Calculated properties

COOH* dissociation to COH* + O* at the (100) surface of iridium / rev-vdW-DF2 (remark: not checked against measurements) / reaction energy relative to isolated adsorbed species, without coadsorbate interactions: 0.21 eV
surface reaction CH3OH(ads) → CH3O(ads) + H(ads) on Cp-covered Ru(0001) (1.3 Cp nm⁻²), supercell area of 1.59 nm² / r²SCAN+rVV10//rev-vdW-DF2 (remark: not checked against measurements) / reaction energy relative to isolated adsorbed species, without coadsorbate interactions: -0.75 eV
reaction TaCp(NH)(CO)* → TaCp(NH)* + CO* on N-terminated ε-TaN(10-11) / RPBE//rev-vdW-DF2 (remark: this method puts whole depositions too far uphill) / reaction energy relative to isolated adsorbed species, without coadsorbate interactions: 0.59 eV
Si(100)-p(2×2) buckled-dimer surface, adsorbate-free, reaction TaCl5 → TaCl4* + Cl* (dissociative adsorption), cell area 1.18 nm² / HSE06-D3(BJ)//r²SCAN+rVV10 (remark: not checked against measurements; its electronic state is in doubt) / product energy relative to the isolated reactants: -2.67 eV
(0001) surface of β-Si3N4 covered with 6.0 F/nm² and 6.0 NH/nm², ligand transfer F* + Hhfac → hfac* + HF, which hands hfac to a top Si atom (originally bonded to 3 N and 1 F), 1.50 nm² supercell / HSE06-D3(BJ)//r²SCAN+rVV10 (remark: not checked against measurements; the product has a lower form) / overall reaction energy, separated reactants to separated products: 0.95 eV / product desorption energy: 0.50 eV
SiFN(CH3)2* → SiN(CH3)2* + F* on Si/Ti-terminated Ti5Si3(0001) / r²SCAN+rVV10//rev-vdW-DF2 (remark: not checked against measurements; run without spin, with rev-vdW-DF2's change with spin added; the program warned about an electronic state) / reaction energy relative to isolated adsorbed species, without coadsorbate interactions: -0.72 eV
CH3C(CH3)C(CH3)CH3* → CH3C(CH2)C(CH3)CH3* + H* on Al/Ru-terminated RuAl(110) / r²SCAN+rVV10//rev-vdW-DF2 (remark: not checked against measurements; the slab's lower magnetic state isn't used) / reaction energy relative to isolated adsorbed species, without coadsorbate interactions: -0.74 eV
TiN(100) surface without adsorbates, reaction SiH3(NiPr2) → SiH3* + NiPr2* (dissociative adsorption), 1.16 nm² supercell / RPBE//r²SCAN+rVV10 (remark: not checked against measurements) / reaction energy at the most stable site found, from separated reactants to product: 0.62 eV
surface-fluorinated monoclinic HfO2(-111) (F coverage: 18.3 atoms/nm²), ligand transfer F* + SnCl2 → Cl* + SnFCl, which hands Cl to a top Hf atom (originally bonded to 5 F and 3 O), 1.31 nm² supercell / ωB97M-V//r²SCAN+rVV10 (remark: not checked against measurements; the product has a lower form; the starting site has a lower form; the surface is metastable, as it has a lower form) / overall reaction energy, separated reactants to separated products: 2.38 eV
reaction Cu(Cp)* → Cu(cyclo[CCHCHCHCH])* + H* on Al/Cu-terminated θ-CuAl2(101) / RPBE//rev-vdW-DF2 (remark: this method puts whole depositions too far uphill) / reaction energy relative to isolated adsorbed species, without coadsorbate interactions: 0.41 eV
elementary step SiH3Cl* → SiH2Cl* + H* on CoSi(100) (Co/Si termination, PF3 precoverage 4.3 nm⁻²), supercell area of 1.17 nm² / optB88-vdW//rev-vdW-DF2 (remark: not checked against measurements; it may split as it lands) / reaction energy relative to isolated adsorbed species, without coadsorbate interactions: -0.07 eV
amorphous-phase GeSe, reaction Ge-Se + H2 → Ge-H + H-Se of one molecule with one Ge-Se bond, a single typical 2.52 Å bond between the attacked Ge (bound to 3 Se) and the leaving Se (bound to 2 Ge, bond angle 109°) / r²SCAN on r²SCAN+rVV10 geometries (remark: the same calculation in r2SCAN+rVV10 missed its lab check on reaction energies; a learned potential made the glass; the attacked bond doesn't fully break; includes a lasting rearrangement of the glass) / reaction energy relative to the gas-phase molecule and the pristine glass (negative = exothermic): 1.25 eV
surface reaction CHCOH* → CCOH* + H* over η2-CuAl(001) (Al/Cu termination, b < c < a setting) / rev-vdW-DF2 (remark: not checked against measurements) / reaction energy relative to isolated adsorbed species, without coadsorbate interactions: 0.48 eV
fluorinated rutile GeO2(110), with 5.6 terminal F and 5.6 bridging F per nm², etch step *GeF2 + *O + HF(g) + HF(g) → *GeF2-F + *O-H + HF(g) (HF splitting its H-F bond over GeF2 and O, with a second HF as the proton's relay), at a site with one Ge that starts bonded to O at 1.84, O at 1.84, O at 1.86, O at 1.86, F at 1.92 and F at 1.92 Å, 1.07 nm² cell / rev-vdW-DF2//r²SCAN+rVV10 (remark: not checked against measurements; other bonds change too; sensitive to the slab's thickness; the product isn't quite the equation's) / overall reaction energy (isolated reactants to isolated products): 1.54 eV / ΔE (separated reactants → adsorbed products): 1.19 eV / desorption energy of the gas-phase product: 0.34 eV
HN(CH3)2* → CH3NHCH2* + H* on Co/Si-terminated CoSi2(110) / rev-vdW-DF2 (remark: not checked against measurements) / reaction energy relative to isolated adsorbed species, without coadsorbate interactions: -0.07 eV
surface reaction of acac ligands with adsorbed H2O2 to adsorbed Hacac and OOH on Pt(111), Hacac: acetylacetone (enol), acac: acetylacetonate / rev-vdW-DF2 (remark: not checked against measurements) / reaction energy relative to isolated adsorbed species, without coadsorbate interactions: -0.14 eV
WOF4_ads + Si(CH3)3_ads → WOF3_ads + SiF(CH3)3_ads over W(110) / r²SCAN+rVV10//rev-vdW-DF2 (remark: this method puts whole depositions too far uphill) / reaction energy relative to isolated adsorbed species, without coadsorbate interactions: -0.13 eV
reaction Ti(CH3)2(Cp)* → Ti(CH3)(Cp)* + CH3* on Si/Ti-terminated C54-TiSi2(131) (axes a < b < c) / r²SCAN+rVV10//rev-vdW-DF2 (remark: this method puts whole depositions too far uphill) / reaction energy relative to isolated adsorbed species, without coadsorbate interactions: -0.50 eV
conversion of surface-bound HCOOH to surface-bound COOH and one H adatom on Rh(111) with acac preadsorbed at an areal density of 1.3 nm⁻², 1.57 nm² cell, acac: acetylacetonate / r²SCAN+rVV10//rev-vdW-DF2 (remark: not checked against measurements; the slab's lower magnetic state isn't used) / reaction energy relative to isolated adsorbed species, without coadsorbate interactions: -0.84 eV
reaction Zr(N(CH3)2)3(Cp)* → Zr(N(CH3)2)3* + (Cp)* on Si-terminated ZrSi2(021) (axes c < a < b) / RPBE//rev-vdW-DF2 (remark: this method puts whole depositions too far uphill) / reaction energy relative to isolated adsorbed species, without coadsorbate interactions: -0.03 eV
the reaction Ni(tmeda)Cl2* + AlH(CH3)2* → Ni(tmeda)Cl* + AlH(CH3)2Cl* on Al-terminated Ni2Al3(10-11), tmeda: tetramethylethylenediamine / optB88-vdW//rev-vdW-DF2 (remark: this method puts whole depositions too far uphill) / reaction energy relative to isolated adsorbed species, without coadsorbate interactions: -0.45 eV
C2H2* dissociation to 2 CH* on the Si termination of Mo3Si(110), precovered with 11.8 N per nm², supercell area of 1.35 nm² / optB88-vdW//rev-vdW-DF2 (remark: not checked against measurements; the surface itself rearranges; the layer rearranges into a higher form than its reference, and a lower one may exist; the layer has a lower arrangement that the search missed; may include a further rebuilding of the surface) / reaction energy relative to isolated adsorbed species, without coadsorbate interactions: -0.46 eV
Mo(CH3C(O)CHC(CH2)O)(acac)* → Mo(acac)* + CH3C(O)CHC(CH2)O* on the Mo(111) surface, acac: acetylacetonate / RPBE//rev-vdW-DF2 (remark: this method puts whole depositions too far uphill) / reaction energy relative to isolated adsorbed species, without coadsorbate interactions: -0.28 eV
amorphous HfSiO4, reaction Si-O + HBr → Si-Br + H-O of one molecule with one Si-O bond, at one 1.61 Å bond picked for a low transition state, with the attacked Si bonded to 4 O, and the leaving O to 1 Si and 1 Hf at an angle of 109° to the bond / r²SCAN+rVV10 (remark: this method missed its lab check on reaction energies; a learned potential made the glass; other bonds change too; the search is unsure in glasses with a metal; the attacked bond doesn't fully break) / reaction energy relative to the gas-phase molecule and the pristine glass (negative = exothermic): 0.15 eV